[DD-PBE0 on HSE06 geometries] 2H-AlN, Ga-on-Al substitution neighboring a Li-on-Al substitution (GaAl–LiAl), charge -1, spin 1/2, about Cs symmetry, nucleus: N with 3 Al at 1.82 to 1.84 Å and 1 Li at 1.95 Å, 3.36 Å from the atom with the most spin: isotropic ¹⁴N hyperfine coupling a = 1.57 MHz, axial ¹⁴N hyperfine coupling b (A∥ = a + 2b) = 1.24 MHz, quadrupole coupling eQVzz/h of ¹⁴N = -0.62 MHz, net spin on the atom (in its Voronoi cell) = 0.022 electrons